DFT results

Compound	Case	Functional	Pt-C bond length in the transition state (breaking bond) [Å]	Modulus of the imaginary harmonic frequency of the transition structure on a rigid slab [cm⁻¹]	q<sub>ads</sub>(TS), net Bader charge [e]	Zero-point energy contribution to the forward activation barrier [eV]
reaction Pt(CH3)3(Cp)* → Pt(CH3)2(Cp)* + CH3* on Si-terminated PtSi(011) (axes b < a < c) precovered with 3.8 N(CH3)2 per nm²	in-plane cell area 1.58 nm²	rev-vdW-DF2	2.48	504	-0.10	-0.04